Calculated properties

rhombohedral ordered Ga0.75Al0.25P0.5Sb0.5 (R3m) by SevenNet-0 (machine-learned potential) → lowest optical phonon at the zone centre (negative if imaginary) 28.17 cm⁻¹
Ti2Pt2Pd (P4/mbm), (100) surface, 14.6 Å film by HISS+SOC → work function 4.41 eV
orthorhombic Cd6S5Se (C222), P_S defect (site 2 of 3), 1 out of 10 by r²SCAN → lattice constant a 5.881 Å, lattice constant b 18.04 Å, lattice constant c 5.867 Å, mean distance from the doped site to its 4 nearest neighbours 2.518 Å, change in volume per atom 0.004 %
rhombohedral RhCo5Ni (R3m), (11-20) surface plane, 6.3-Å-thick slab by r²SCAN → density of states within about 0.2 eV of the Fermi level 0.880 states/eV per atom, spin polarisation near the Fermi level -62.71 %, largest spin moment on one atom 2.168 μB
Ti5Al11 (P4mm), neutral Ti vacancy (site 4 of 5), 32-atom cell by GGA-PBEsol → density of states within about 0.4 eV of the Fermi level 0.463 states/eV per atom
monoclinic MgAg8In2 (C2/m), (1 0 0) surface plane, 14.3-Å-thick slab by SevenNet-0 (machine-learned potential) → surface energy 0.60 J/m²
Sc6Zn5Sn (Cmmm), (010) surface, 7.1 Å film by HSEsol → density of states within about 0.2 eV of the Fermi level 0.685 states/eV per atom
orthorhombic CdSnGe2O7 (Imma), neutral Sn_Cd defect, supercell size: 44 atoms, reference: pure elements by SevenNet-l3i5 (machine-learned potential) → formation energy 0.52 eV
Ir (R-3m), (11-20) surface, 10.8 Å film by vdW-DF-C09 (remark: doubtful: it includes the strain energy of another functional's geometry) → surface energy 3.85 J/m²
tetragonal Mo5Si3 (I4/mcm), vanadium substitutional on Mo (6-fold site), doped with 5% vanadium by r²SCAN → lattice constant a 9.639 Å, lattice constant c 4.865 Å, mean distance from the doped site to its 6 nearest neighbours 2.493 Å, change in volume per atom -0.644 %
monoclinic CuI2O6 (P2_1) by HLE16 → largest spin moment on one atom 0.505 μB
orthorhombic Pd3ZnO6 (Cmmm), neutral V_Pd defect (4-fold site), supercell size: 40 atoms, reference: pure elements by HSE (remark: doubtful: it includes the strain energy of another functional's geometry) → formation energy 4.70 eV
cubic AgTeF6 (Fm-3m) by PET-MAD-S 1.6 (machine-learned potential) → bulk modulus 41 GPa
tetragonal Y5RhPd4 (P4/mmm), (1 0 1) surface plane, 10.1-Å-thick slab by r²SCAN → surface energy 1.45 J/m²
rhombohedral MgVN2 (R-3m), (11-20) surface plane, 5.8-Å-thick slab by r²SCAN → net magnetic moment 0.25 μB per atom
Ga7AlP2As6 (R3m), Zn substituting for Ga (site 4 of 7), 1 in 21 by HSE (remark: doubtful: it includes the strain energy of another functional's geometry) → substitution energy 1.09 eV
cubic Mn3SnC (Pm-3m), Cl_C defect, 1 out of 7 by GGA-PBEsol → density of states within about 0.4 eV of the Fermi level 0.835 states/eV per atom, spin polarisation near the Fermi level -22.60 %, net spin moment of the cell 19.31 μB, largest spin moment on one atom 1.003 μB
trigonal Cd3SSe2 (P31m), Te_Se defect (site 2 of 2), 1 out of 12 by HSE → calculated widest gap near the Fermi level 1.696 eV, calculated gap between filled and empty levels 1.696 eV
HgO (P3221), Pd substituting for Hg, 1 in 12 by r²SCAN (remark: doubtful: it includes the strain energy of another functional's geometry) → substitution energy 1.04 eV
SnGe2Te6 (C2/c) by PET-OMat-S (machine-learned potential) → bulk modulus 16 GPa
monoclinic ordered Ga0.4Al0.6As0.2Sb0.8 (Cm), (0 1 0) surface plane, 4.3-Å-thick slab by r²SCAN → surface energy 0.51 J/m²
Cd4HgZn3Se8 (P3m1) by HSE → calculated widest gap near the Fermi level 1.116 eV, calculated gap between filled and empty levels 1.116 eV
tetragonal W2IrPt (P4/mmm), (1 1 0) surface plane, 7.7-Å-thick slab by r²SCAN → work function 4.76 eV
rhombohedral Zr2AlN (R-3m), (11-20) surface plane, 6.4-Å-thick slab by r²SCAN → mean distance to the nearest neighbour 2.334 Å, distance between the film's outermost nuclei 4.853 Å, shortest distance between two atoms 2.110 Å